First-principles data

the reaction Mo(PhEt)2* → Mo(cyclo[C(CHCH3)CHCHCHCHCH])(PhEt)* + H* on Mo(321) precovered with 9.0 NH per nm² (1.67 nm² cell, PhEt: ethylbenzene) was studied in RPBE//rev-vdW-DF2 (remark: the layer rearranges into a higher form than its reference, and a lower one may exist; the search may have missed a lower arrangement of the layer; it binds differently on the clean surface), where its ΔΔE_TS (covered − clean, each vs. gas phase) equals 6.62 eV.
the surface reaction RhCl(PF3)2_ads → Rh(PF3)2_ads + Cl_ads on Rh(211) with 7.9 × 10¹⁴ cm⁻² of preadsorbed O (1.78 nm² cell) was studied in RPBE//rev-vdW-DF2 (remark: the barrier may be far too high, as the path may not begin at the reactant's lowest pose; the saddle has no imaginary mode on a rigid slab; the layer rearranges into a higher form than its reference, and a lower one may exist; the clean surface's value is doubtful), where its ΔΔE_TS (covered − clean, each vs. gas phase) equals 2.36 eV.
Within optB88-vdW//rev-vdW-DF2, the elementary step CH3CH2OH* ⟶ CH2CH2OH* + H* on a Ru(0001) surface precovered with 2,4-dimethylpentadienyl (C7H11) at 1.3 nm⁻² (1.59 nm² cell, dmpd: 2,4-dimethylpentadienyl) (remark: the same calculation in rev-vdW-DF2 missed its lab check on clean surfaces' barriers; the clean surface's cell may differ in width) is found to have a ΔΔE_TS (covered − clean, each vs. gas phase) of 0.17 eV.
the reaction Ir(EtCp)(chd)* → Ir(EtCp)* + chd* on Ir(211) precovered with 7.7 NH per nm² (1.82 nm² cell, chd: 1,3-cyclohexadiene) was studied in optB88-vdW//rev-vdW-DF2 (remark: the same calculation in rev-vdW-DF2 missed its lab check on clean surfaces' barriers; the barrier may be too high, as the path starts above the reactants' lowest state; it binds differently on the clean surface; the clean surface's value is doubtful), where its ΔΔE_TS (covered − clean, each vs. gas phase) equals 3.34 eV.